{"compound": "ZnInGaO4 (zinc indium gallium oxide)", "space_group": "R3m", "system": "Li substitutional on Zn (LiZn), chemical potentials referenced to the elemental phases", "method": "rev-vdW-DF2 with HSE06 band edges", "remark": "not checked against measurements", "defect formation energy with E_F halfway between the VBM and CBM [eV]": 0.50, "ground-state defect charge for E_F − E_V = E_g/2 [e]": -1}
{"compound": "SiO2(101) (α-cristobalite, 4.9 single SiOH/nm²)", "system": "reaction O-[C3H9Si]* + MoO2Cl2 → O-MoOCl2(O[C3H9Si])* at a full inhibitor layer of (dimethylamino)trimethylsilane (bound by SiMe3(NMe2) + H* → SiC3H9* + C2H7N; 2.5 per nm²), lateral cell area: 1.63 nm²", "method": "ωB97M-V//r2SCAN+rVV10", "remark": "not checked against measurements", "energy of the transition state with respect to the separated reactants [eV]": 1.49, "activation barrier from the adsorbed state [eV]": 1.91, "ΔE_rxn (separated reactants → adsorbed products) [eV]": -0.44}
{"compound": "m-HfO2", "system": "N–N defect pair (NO–NO), charge -1, spin 1/2, on the O site with 4 Hf at a mean 2.20 Å and the O site with 4 Hf at a mean 2.20 Å, about Ci symmetry, nucleus: Hf with 5 O at 2.05 to 2.26 Å and 2 N at 2.11 to 2.25 Å, 2.11 Å from the atom with the most spin, mean of 2 alike", "method": "HSE06", "remark": "this charge is never the stable one; the isotropic part lacks core polarization", "hafnium-177 hyperfine interaction tensor eigenvalue closest to zero [MHz]": -19.2, "¹⁷⁷Hf principal hyperfine coupling constant (middle by magnitude) [MHz]": -26.7, "principal component of A(¹⁷⁷Hf) with the largest absolute value [MHz]": -27.8}
{"compound": "Al2O3 (aluminum oxide)", "space_group": "R-3c", "system": "corundum-type, [10-1-1] tensile loading, remaining stresses kept at zero", "method": "r2SCAN", "transverse strain along [-12-10] at 1% tensile strain [%]": -0.2, "transverse strain along [-12-10] at 2.5% tensile strain [%]": -0.6, "transverse strain along [-12-10] at 5% tensile strain [%]": -1.3, "transverse strain along [-12-10] at 7.5% tensile strain [%]": -2.0, "transverse strain along [-12-10] at 8.8% tensile strain [%]": -2.4, "transverse strain along [-12-10] at 10% tensile strain [%]": -2.8}